Calculated properties

ordered Ba₀.₅Sr₀.₅HfO₃ [Fm3̄m], -3.6% biaxial strain in the (001) plane by r2SCAN (remark: doubtful) => strain-induced change in total energy 53.19 meV per atom
Cr2 Se4 Zn1 [Fd3̄m] by PBE => density 5.434 g/cm^3, ⟨d_NN⟩ 2.500 Å, unit cell dimension a 10.59 Å, mean bond length between the Zn site and its 4 nearest neighbours 2.484 Å; vs experimental value: density = 5.49 g/cm³ (spinel, pycnometric), a = 10.44 Å (spinel)
Cd1 Pb2 Se3 [Immm] by PBE => density 7.566 g/cm^3, ⟨d_NN⟩ 2.943 Å, unit cell dimension a 4.256 Å, b lattice parameter 6.153 Å, c lattice constant 12.80 Å, mean bond length between the Cd site and its 6 nearest neighbours 2.938 Å
Co1 Mn1 Ni6 [P4/mmm], +0.8% biaxial strain in the (001) plane by SevenNet-0 (machine-learned potential) => strain-induced change in total energy 0.805 meV per atom, mean in-plane normal stress in the tension-positive convention 1.454 GPa